First-principles data

compound; space group; system; method; remark; result
alpha-Al2O3; No. 167; Mo-on-Al substitution (MoAl), charge 0, spin 3/2, about C3 symmetry, nucleus: O with 3 Al at 1.82 to 1.97 Å and 1 Mo at 2.03 Å, 2.03 Å from the atom with the most spin, mean of 3 alike; DFT-HSE06; -; "Fermi contact hyperfine coupling a_iso of ¹⁷O -0.33 MHz; ¹⁷O dipolar hyperfine coupling T (A∥ = a_iso + 2T) 2.11 MHz; eQV_zz/h at the ¹⁷O nucleus 2.19 MHz; quadrupolar asymmetry parameter ηQ 0.49; net unpaired spin inside the atomic Voronoi polyhedron 0.103 electrons; PAW-sphere p spin population of the atom 0.031 electrons"
m-HfO2; -; Ca-vacancy pair (CaHf–VO), charge +1, spin 1/2, on the O site with 3 Hf at a mean 2.08 Å, about C1 symmetry, nucleus: O with 4 Hf at 2.14 to 2.24 Å, 2.71 Å from the atom with the most spin; DFT-HSE06; this charge is never the stable one; "Fermi contact hyperfine coupling a_iso of ¹⁷O -4.39 MHz; ¹⁷O dipolar hyperfine coupling T (A∥ = a_iso + 2T) -3.96 MHz; eQV_zz/h at the ¹⁷O nucleus -0.82 MHz; quadrupolar asymmetry parameter ηQ 0.73; net unpaired spin inside the atomic Voronoi polyhedron 0.020 electrons; spin-up minus spin-down s occupation in the atom's PAW sphere 0.001 electrons"
m-ZrO2; -; Os-on-Zr substitution (OsZr), charge -3, spin 1/2, about C1 symmetry, nucleus: O with 1 Os at 2.01 Å and 3 Zr at 2.09 to 2.24 Å, 2.01 Å from the atom with the most spin; PBEsol on HSE06 geometries; this charge is never the stable one; "Fermi contact hyperfine coupling a_iso of ¹⁷O 1.06 MHz; ¹⁷O dipolar hyperfine coupling T (A∥ = a_iso + 2T) -8.36 MHz; net unpaired spin inside the atomic Voronoi polyhedron 0.069 electrons"